Computed values

According to RPBE + transition-state theory with r2SCAN vibrations, LaSi2 (#141) (0.2 at% Si above stoichiometry) (remark: the same calculation in r2SCAN missed its lab check on diffusion in compounds; leaves out a mechanism that could be faster; a lower path may exist) has an E_a of Si net-transport diffusivity (not tracer) at 300 °C, ⊥ c of 1.52 eV, a log10 D of Si (D in cm²/s, net transport, not tracer) at 100 °C, perpendicular to the c axis of -21.2, a log10 D of Si (D in cm²/s, net transport, not tracer) at 300 °C, perpendicular to the c axis of -14.1 and a log10 D of Si (D in cm²/s, net transport, not tracer) at 400 °C, perpendicular to the c axis of -12.1.
At the r2SCAN+rVV10 level, the reaction Si-F + NH3 → Si-NH2 + HF of one molecule with one Si-F bond in fluorosilicate glass (SiOF) with 7% F (modelled as Si36F8O68) (at one 1.58 Å bond picked for a low transition state, with the attacked Si bonded to F at 1.58, O at 1.60, O at 1.61 and O at 1.62 Å, and the leaving F to Si at 1.58 Å, the 1st of 2 such) (remark: not checked against measurements; the glass is a bond-switching model) shows an energy of the pre-reaction complex relative to the gas-phase molecule and the bare glass of -0.23 eV.
According to LDA, B-doped wurtzite AlN (16.7% of cations replaced), dopants in full columns along [0001] (relaxed lattice, Al40B8N48 simulation cell) (remark: the same calculation in r2SCAN+rVV10 missed its lab check) has an electromechanical coupling factor kt² of 7.7 %.
According to r2SCAN+rVV10, an isolated AlN(0001) slab of 6 cation planes built from the P6_3mc wurtzite phase (cell: 2×2, cell area: 33 Å², adsorbates per cell: 2 × (F⁻ on positive face + H⁺ on negative face)) (remark: not checked against measurements; includes the effect of the field from its faces' net charge) has an excess stress per surface in the direction of the 6.20 Å cell edge (positive values tensile) of -4.95 N/m, an excess stress per surface transverse to the 6.20 Å cell edge (positive values tensile) of -4.99 N/m and an excess shear stress per face along the 6.20 Å cell edge (absolute value) of 0.10 N/m.
At the scalar-relativistic r2SCAN level, an isolated Zn⁰–Nb⁰ atom pair (lowest-lying state found, taken as positive with the positive pole at Nb) shows a dipole moment at a separation of 1.3 Å of 4.82 D, a dipole moment at a separation of 1.4 Å of 2.29 D, a dipole moment at a separation of 1.5 Å of 2.40 D, a dipole moment at a separation of 1.6 Å of 2.32 D, a dipole moment at a separation of 1.8 Å of 1.87 D and a dipole moment at a separation of 2 Å of 1.24 D.
At the rev-vdW-DF2 level, the band of the bend of NH bonded to three Ga (12 modes per cell) on GaN(10-10), with one F on each top Ga and one H on each top N (simulation cell of 1.0 nm²) shows a harmonic vibrational frequency (intensity-weighted average) of 970 cm^-1.
At the RPBE-D3//r2SCAN+rVV10 level, tBuOH adsorbed on bare monoclinic HfO2(-111) (coverage 0.76 per nm², reacted: split into C4H9O (on Hf) and H (on O), 1 O-H bond opened) (remark: other products may be lower) shows a reaction energy for chemisorption from the gas, with reaction at the surface (negative = exothermic) of -1.52 eV.
According to ωB97M-V//ωB97X-D3(BJ), the gas-phase dissociation SbCl3(PH3)⁺ (in loosely held pieces) → SbCl2(PH3) + Cl⁺ (remark: not checked against measurements; DFT may falsely share the charge between the ion's pieces) has a dissociation energy D_0 of 7.34 eV.
At the HSE06+rVV10 on r2SCAN+rVV10 geometries level, one Ni atom on a free-standing graphene membrane with a F-terminated nanopore made by removing one six-membered ring, with 6 rim atoms bearing one F each (remark: not checked against measurements; a trap on the path costs more to leave) shows a ΔE‡ for passage through the sheet, relative to the landing site of 1.03 eV.
According to HSE06, a substitutional tin atom next to a carbon interstitial defect (Sn_Si–C_i) in diamond cubic Si (charge +1, spin 1/2, about Cs symmetry, nucleus: Si with 4 Si at 2.33 to 2.36 Å, 3.2 Å from the atom with the most spin, mean of 2 alike) (remark: sensitive to the k-mesh) has a site spin magnetisation (Voronoi-cell integration) of 0.037 electrons, a s-projected spin magnetization within the atom's PAW sphere of 0.004 electrons, a N_p↑ − N_p↓ in the atom's PAW sphere of 0.015 electrons and an atomic d spin population ρ_d (PAW sphere) of 0.001 electrons.
According to PBEsol, a hydrogen interstitial defect (H_i) in 2H-S2W (#194) (2H polytype, at the measured lattice, charge +1, D3h symmetry, local vibrational mode: the 2nd highest of 3) has a harmonic vibrational frequency of 626 cm^-1.
At the CCSD(T)//ωB97X-D3(BJ) level, the gas-phase dissociative ionization e⁻ + PH2F → PH2⁺ + F + 2 e⁻ (remark: not checked against measurements) shows a thermodynamic threshold (T = 0 K) of 14.50 eV.